Computed values

CoRhBr6 (No. 148) was studied in optPBE-vdW, where its net moment equals 0.5 μB/atom. Within DFT-HSE06, Mg2HgZnS4 (R3m) is found to have a calculated smallest direct gap of 2.168 eV. Within HISS, HfMoSi2C4 (No. 156) (on the lattice of TiMoSi2C4) is found to have a calculated band gap of 0.0 eV. Within PET-OMat-S (machine-learned potential), Ba2AgTl4Al3 (No. 115) is found to have a bulk modulus of 36 GPa. HgMg3Se2Te2 (No. 160) was studied in DFT-PBEsol, where its calculated band gap equals 0.6 eV. LiFeHfZrO6 (No. 146) was studied in DFT-HSE06, where its energy of formation equals -2.8 eV/atom. ZrFeCo4 (No. 216) (-3.6% biaxial strain in the (001) plane, other dimensions held) was studied in DFT-HSE06, where its calculated band gap equals 0.0 eV. La4PdO7 (No. 12) (-4.5% uniaxial strain along [100]) was studied in DFT-PBEsol (remark: doubtful: the gap is so narrow that the bands may be inverted), where its mean electron mass equals 0.47 m_e. Cd2Hf7O16 (R-3) was studied in SevenNet-0 (machine-learned potential), where its lowest optical phonon at the zone centre (negative if imaginary) equals 47.96 cm⁻¹. Within DFT-PBEsol, Mn4CoIr7 (C2) (on the lattice of Ru4CoIr7) (remark: doubtful) is found to have a mean distance to the nearest neighbour of 2.640 Å and a mean distance from the Mn site to its 12 nearest neighbours of 2.672 Å. C12H32N2Se9 (No. 5) was studied in HSE03 (remark: doubtful), where its mean electron mass equals 4.11 m_e. Within HISS, HfZrSbP (No. 187) is found to have a calculated band gap of 0.0 eV. Within RPA@r²SCAN, NbMoB (No. 63) is found to have an energy of formation of -0.6 eV/atom. Within EAM (force field), CrSi2-type WAl2 is found to have a volume of 16 Å³/atom. FeSbO4 (C2) was studied in DFT-PBEsol, where its density equals 3.097 g/cm³, its mean distance to the nearest neighbour equals 1.853 Å, its lattice constant a equals 7.924 Å, its lattice constant b equals 8.244 Å, its lattice constant c equals 5.597 Å and its β of the conventional cell equals 134.9 °. Experimentally, FeSbO4 (rutile, P42/mnm) has a density of 6 g/cm³ (powder). ScGa2AlN4 (No. 82) was studied in DFT-r2SCAN, where its hole mass (harmonic mean over directions) equals 2.666 m_e, its shear modulus (Hill average) equals 80.69 GPa, its Young's modulus (Hill average) equals 211.1 GPa, its elastic constant C11 equals 247.6 GPa and its elastic constant C12 equals 148.5 GPa.